hydroxylated (101) face of α-cristobalite SiO2 with 4.9 OH nm⁻² present as single silanols, band of the antisymmetric Sn-N stretch of N bonded to two C and Sn (mixed with the skeletal bend at N bonded to two C and Sn; 2 modes per cell) at the reacting site after the step O-SiMe3* + Sn(NMe2)4 → O-Sn(NMe2)3* + SiMe3(NMe2) (earlier: SiMe3(NMe2) binds at O-H and loses NMe2 as HNMe2), 1.6 nm² cell / r2SCAN+rVV10 (remark: the product may have lower forms) / mean length of the stretching bonds 2.042 Å / Cartesian force constant between the bond's two atoms (along the bond) 13.5 eV/Å² / share of the named motion in the band 55 %